Computed values

Within r²SCAN+rVV10, Bi1 Cl4 Rb1 [C2/c, #15] is found to have a Rb 4p electron count per atom (filled states) of 6.0, a mean energy of the filled rubidium 4p states measured from the valence band edge of -8.93 eV, a Bi 6s electron count per atom (filled states) of 2.0, a mean energy of the filled bismuth 6s states measured from the valence band edge of -8.80 eV, a Bi 6p electron count per atom (filled states) of 1.8 and a Cl 3p electron count per atom (filled states) of 5.5.
Al3 Mg9 Sr1 [C2/m, #12] was studied in r2SCAN, where its Al 3p electron count per atom (filled states) equals 3.4 and its occupied Al 3p band centre relative to E_F equals -2.69 eV.